Simulation summary

Compound	Method	Shortest Hf–N bond length between adsorbate and surface [Å]	Minimum Hf(ads)-Hf(surf) bond distance [Å]	Shortest F–Hf bond length between adsorbate and surface [Å]	Shortest N–Hf bond length between adsorbate and surface [Å]	Longest intra-adsorbate Hf-F bond length [Å]	F-H bond length of the adsorbed species [Å]
Hf(HF)NF3/HfN(100) with mixed Hf/N termination	rev-vdW-DF2	2.15	3.01	2.18	1.98	2.52	1.01